a single Ir adatom on 1 ML pseudomorphic Ir/Rh(111) was studied in transition-state theory on RPBE with PBEsol's prefactor (remark: not checked against measurements; the added element's arrangement is assumed), where its k_hop per path along the easiest direction (T = 25 °C) equals 1.6e+06 s⁻¹, its k_hop per path along the easiest direction (T = 100 °C) equals 2.8e+07 s⁻¹, its k_hop per path along the easiest direction (T = 250 °C) equals 7.3e+08 s⁻¹ and its k_hop per path along the easiest direction (T = 400 °C) equals 4.4e+09 s⁻¹.
Within transition-state theory on RPBE, a single Mo adatom on Co(0001) with Mn in a quarter of its top layer (remark: not checked against measurements; the added element's arrangement is assumed) is found to have a k_hop per path along the easiest direction (T = 25 °C) of 2800 s⁻¹, a k_hop per path along the easiest direction (T = 100 °C) of 200000 s⁻¹, a k_hop per path along the easiest direction (T = 250 °C) of 2.6e+07 s⁻¹ and a k_hop per path along the easiest direction (T = 400 °C) of 3.8e+08 s⁻¹.
a single Cu adatom on Cu(100) with Sn in a quarter of its top layer was studied in transition-state theory on r2SCAN+rVV10 (remark: not checked against measurements; the adatom is partly embedded, or the surface buckles under it; the added element's arrangement is assumed), where its k_hop per path along the easiest direction (T = 25 °C) equals 2000 s⁻¹, its k_hop per path along the easiest direction (T = 100 °C) equals 160000 s⁻¹, its k_hop per path along the easiest direction (T = 250 °C) equals 2.4e+07 s⁻¹ and its k_hop per path along the easiest direction (T = 400 °C) equals 3.9e+08 s⁻¹.
Within transition-state theory on PBEsol, a single Cu adatom on Ru(0001) with Co in a quarter of its top layer (remark: not checked against measurements; the added element's arrangement is assumed) is found to have a k_hop per path along the easiest direction (T = 25 °C) of 9e+08 s⁻¹, a k_hop per path along the easiest direction (T = 100 °C) of 4.3e+09 s⁻¹, a k_hop per path along the easiest direction (T = 250 °C) of 2.5e+10 s⁻¹ and a k_hop per path along the easiest direction (T = 400 °C) of 6.7e+10 s⁻¹.
Within transition-state theory on PBEsol with r2SCAN+rVV10's prefactor, a single C adatom on the W(100) surface (remark: the same calculation in r2SCAN+rVV10 missed its lab check on barriers) is found to have a k_hop per path along the easiest direction (T = 25 °C) of 7.3e-19 s⁻¹, a k_hop per path along the easiest direction (T = 100 °C) of 1.4e-12 s⁻¹, a k_hop per path along the easiest direction (T = 250 °C) of 1.9e-05 s⁻¹ and a k_hop per path along the easiest direction (T = 400 °C) of 0.18 s⁻¹.
Within transition-state theory on r2SCAN+rVV10, a single W adatom on Ta(110) with Sn in a quarter of its top layer (remark: not checked against measurements; a lower route may have been missed; the added element's arrangement is assumed) is found to have a k_hop per path along the easiest direction (T = 25 °C) of 5.6e-21 s⁻¹, a k_hop per path along the easiest direction (T = 100 °C) of 2.3e-14 s⁻¹, a k_hop per path along the easiest direction (T = 250 °C) of 8.1e-07 s⁻¹ and a k_hop per path along the easiest direction (T = 400 °C) of 0.012 s⁻¹.
Within transition-state theory on RPBE with r2SCAN+rVV10's prefactor, an isolated Ru adatom on a pseudomorphic Pt monolayer on Ir(111) (remark: not checked against measurements; the added element's arrangement is assumed) is found to have a k_hop per path along the easiest direction (T = 25 °C) of 4.6e+09 s⁻¹, a k_hop per path along the easiest direction (T = 100 °C) of 1.5e+10 s⁻¹ and a k_hop per path along the easiest direction (T = 250 °C) of 6e+10 s⁻¹.
Within transition-state theory on PBEsol with r2SCAN+rVV10's prefactor, a single Pd adatom on one layer of pseudomorphic Pd on Mo(110) (remark: not checked against measurements; the added element's arrangement is assumed) is found to have a k_hop per path along the easiest direction (T = 25 °C) of 1.4e+06 s⁻¹, a k_hop per path along the easiest direction (T = 100 °C) of 2.3e+07 s⁻¹, a k_hop per path along the easiest direction (T = 250 °C) of 6e+08 s⁻¹ and a k_hop per path along the easiest direction (T = 400 °C) of 3.6e+09 s⁻¹.
Within transition-state theory on RPBE with r2SCAN+rVV10's prefactor, an isolated Al adatom on O-terminated TiN(111) (a full O monolayer in place of the next N layer) (remark: the same calculation in r2SCAN+rVV10 missed its lab check on barriers; an idealized termination) is found to have a k_hop per path along the easiest direction (T = 25 °C) of 3.5e+06 s⁻¹, a k_hop per path along the easiest direction (T = 100 °C) of 8.1e+07 s⁻¹, a k_hop per path along the easiest direction (T = 250 °C) of 2.9e+09 s⁻¹ and a k_hop per path along the easiest direction (T = 400 °C) of 2.2e+10 s⁻¹.